DFT results

C16H10AuN6NaS6 (P21/c) by r2SCAN+rVV10 → electrons per atom (filled shells, H 1s) 0.6, band centre from the valence band top (filled shells, H 1s) -6.57 eV, electrons per atom (filled shells, S 3p) 3.9, band centre from the valence band top (filled shells, S 3p) -3.54 eV
monoclinic Ba$_6$ZnGa$_3$ (P2$_1$/m) by r²SCAN → energy of formation -0.25 eV/atom